{"formula": "Mg6GeO8", "sg": "Fm-3m", "case": "-1.5% biaxial strain in the (001) plane", "xc": "TASK", "calculated minimum direct energy gap [eV]": 6.624}
{"formula": "SnBr2", "sg": "C2/m, No. 12", "case": "pressurized to 6 GPa", "xc": "LDA", "calculated minimum direct energy gap [eV]": 1.427, "observed": "SnBr2 (Pnma) at ambient pressure: band gap 3.4 eV"}
{"formula": "9R-ZnS", "sg": "R3m", "xc": "r2SCAN0", "calculated minimum direct energy gap [eV]": 4.456, "observed": "ZnS (zinc blende, F-43m): band gap 3.7 eV"}
{"formula": "AgGeP", "sg": "R3m, No. 160", "xc": "HSE", "calculated minimum direct energy gap [eV]": 1.911}
{"formula": "TiSiO4", "sg": "I-4, No. 82", "case": "+3% equibiaxial strain in (001)", "xc": "QSGW", "calculated minimum direct energy gap [eV]": 8.815}
{"formula": "Mo3S3SeTe2", "sg": "Cm", "xc": "PBEsol+SOC", "calculated minimum direct energy gap [eV]": 0.836}
{"formula": "NaLiCdO2", "sg": "P3m1", "case": "-3% biaxial strain in the (11-20) plane", "xc": "r2SCANh", "calculated minimum direct energy gap [eV]": 2.303}
{"formula": "InAl4P5", "sg": "Imm2", "case": "+4.5% shear strain between [100] and [001]", "xc": "r²SCAN", "calculated minimum direct energy gap [eV]": 1.736}
{"formula": "HgAl2Se2", "sg": "R-3m", "case": "on the lattice of HgGa2Se2", "xc": "GGA-PBEsol", "remark": "doubtful: it relaxed to a cell whose proportions differ from the given one's by over 8%", "calculated minimum direct energy gap [eV]": 1.178}
{"formula": "SnGe5Si2", "sg": "Cmm2, No. 35", "xc": "HSE03", "calculated minimum direct energy gap [eV]": 0.424}
{"formula": "Mg2Hg5Te7", "sg": "R3m", "xc": "HISS", "calculated minimum direct energy gap [eV]": 0.618}
{"formula": "rock-salt CaSe", "sg": "Fm-3m", "case": "+1% uniaxial strain along [111]", "xc": "HSE", "calculated minimum direct energy gap [eV]": 4.036, "observed": "unstrained CaSe (NaCl structure, Fm-3m): smallest direct gap 4.9 eV (2 K, at X)"}